At the transition-state theory on RPBE with r2SCAN+rVV10's prefactor level, an isolated B adatom on Ag(111) (remark: the same calculation in r2SCAN+rVV10 missed its lab check on barriers; only a scale, as the barrier is under 3 kT) shows an adatom hop rate per path along the easy diffusion direction at 25 °C of 1.5e+12 s⁻¹, an adatom hop rate per path along the easy diffusion direction at 100 °C of 2.1e+12 s⁻¹, an adatom hop rate per path along the easy diffusion direction at 250 °C of 3.2e+12 s⁻¹ and an adatom hop rate per path along the easy diffusion direction at 400 °C of 3.9e+12 s⁻¹.
At the RPBE//rev-vdW-DF2 level, the reaction Ru(EtCp)* → Ru(cyclo[C(CHCH3)CHCHCHCH])* + H* on Ru(10-11) (remark: this method puts whole depositions too far uphill) shows a reaction energy with each species adsorbed separately of 0.15 eV.
According to r²SCAN, Sn on Si's site in beta-Si3N4 (space group P63/m) (charge -2, Sn relaxed off the site, like an interstitial beside a vacancy) has an interatomic distance between Sn and the closest of the nitrogen atoms neighboring it or its unrelaxed position of 2.12 angstrom, a k_stretch(Sn–N) for the N closest to Sn among those adjacent to it or to its initial site of 9.0 eV/Å², a Sn–N distance for the 2nd to 3rd nearest N atoms among the neighbors of Sn and of its initial site of 2.17 angstrom, a Sn–N stretching force constant for the 2nd to 3rd nearest N atoms among the neighbors of Sn and of its initial site of 6.8 eV/Å², a Sn–N distance (4th nearest N among the neighbors of Sn and of its original site) of 3.59 angstrom and a Sn–N stretching force constant for the 4th nearest N among the neighbors of Sn and of its initial site of -0.7 eV/Å².
According to rev-vdW-DF2//r2SCAN+rVV10, the ligand transfer O* + NbF5 → O-NbF4* + F*, which hands F to a top Hf atom (originally bonded to 6 O) on bare monoclinic HfO2(-111) (1.31 nm² cell) (remark: not checked against measurements) has an adsorption energy before reaction (negative if bound) of -2.95 eV, a reaction energy from the separated reactants to the product of -2.83 eV and a ΔE (separated reactants → product, best site) of -3.20 eV.
At the HISS level, the B(Si)–Zn(Si) complex in elemental silicon-I (M_tot = 0 μ_B at q = -1, M_tot = 1 μ_B at q = -2) (remark: the pair isn't bound at some charges; such values missed their lab check) shows a free-to-bound emission linewidth at 0 K (hole capture in charge state -2) of 0.16 eV.
According to LAK on r2SCAN geometries, an O atom (bonded to 1 In and 2 Zn; to 1 In, 2 Ga and 1 Zn without the defect; 2.73 Å from the defect) at an O vacancy (charge 0; the missing O was bonded to 2 In and 2 Zn; nearest metals In at 1.8 Å, In at 2.2 Å, Zn at 2.5 Å and Zn at 2.6 Å) in low-density a-InGaZnO₄ (ρ = 5.24 g/cm³) (remark: such values missed their lab check; a learned potential made the glass) has a ¹⁷O quadrupolar coupling constant C_Q of 4.16 MHz.
According to LAK on r2SCAN geometries, 4H-SiC (P63mc) with a substitutional As concentration of 1.0×10²¹/cm³ (2.08% of C lattice sites) (neutral dopant in a periodic supercell, hexagonal site with 4 Si neighbors, undoped r2SCAN lattice parameters, 3m site symmetry, without SOC) (remark: the same calculation in HSE06 missed its lab check; another form is close in energy, and other methods may prefer it; the Fermi level is uncertain) has an EF relative to the VB edge of 3.157 eV.
At the r2SCAN with HSE06 band edges level, C(Sc) in bixbyite scandium sesquioxide (24d site, 6-fold O coordination, mean distance 2.12 Å) (remark: such peaks were too low in GaN; this method missed its lab check on levels) shows a PL band maximum ħω_max for radiative capture of a VBM hole in charge state -1 of 2.06 eV.